Computed values

| Compound | Symmetry | Functional | Remark | Result |
|---|---|---|---|---|
| tetragonal HoFe2B2 | I4/mmm, tetragonal | r²SCAN | - | net moment without 4f moments 3.12 μB per formula unit; magnetisation without 4f moments 0.63 T; spin polarisation at Fermi level percent without 4f moments 24 |
| tetragonal DyScSb | P4/nmm, tetragonal | r2SCAN+rVV10 | - | net moment without 4f moments 0.33 μB per formula unit; magnetisation without 4f moments 0.052 T; spin polarisation at Fermi level percent without 4f moments 25 |
| Tb2Cu(SO4)2(OH)4 | P21/c | r2SCAN+U | - | net moment without 4f moments 0.00 μB per formula unit |
| monoclinic Na2PmPuTe4 | P2/m, monoclinic | r2SCAN+rVV10 | - | net moment without 4f moments 0.00 μB per formula unit |
| orthorhombic ErCoGa | Pnma, orthorhombic | r²SCAN | - | net moment without 4f moments 0.00 μB per formula unit |
| rhombohedral Cs3Er3US8 | R-3m, rhombohedral | r2SCAN+rVV10 | - | net moment without 4f moments 0.00 μB per formula unit |
| rhombohedral Ho6OsO12 | R-3, rhombohedral | r²SCAN | - | net moment without 4f moments 0.00 μB per formula unit |
| orthorhombic Ho5NiSb2 | Pnma, orthorhombic | r2SCAN+rVV10 | - | net moment without 4f moments 0.98 μB per formula unit; magnetisation without 4f moments 0.056 T; spin polarisation at Fermi level percent without 4f moments 37 |
| orthorhombic TbCrB4 | Pbam, orthorhombic | r²SCAN | - | net moment without 4f moments 0.00 μB per formula unit |
| Sm2CoPdO6 | P21/c | r2SCAN+U | - | net moment without 4f moments 0.00 μB per formula unit |
| tetragonal Pr3Si2 | P4/mbm, tetragonal | r²SCAN | - | net moment without 4f moments 0.75 μB per formula unit; magnetisation without 4f moments 0.064 T; spin polarisation at Fermi level percent without 4f moments 32 |
| orthorhombic DyCoGa | Pnma, orthorhombic | r²SCAN | - | net moment without 4f moments 0.00 μB per formula unit |
| monoclinic Tm2CoGe2 | C2/m, monoclinic | r²SCAN | - | net moment without 4f moments 0.00 μB per formula unit |
| orthorhombic Er3Fe2Ge3 | Cmcm, orthorhombic | r²SCAN | - | net moment without 4f moments 0.00 μB per formula unit |
| rhombohedral PrNiO3 | R-3c, rhombohedral | r2SCAN+U | 4f levels left out | net moment without 4f moments 1 μB per formula unit; magnetisation without 4f moments 0.21 T; spin polarisation at Fermi level percent without 4f moments 100 |
| DyMnSi | Pnma | r²SCAN | - | net moment without 4f moments 0.00 μB per formula unit |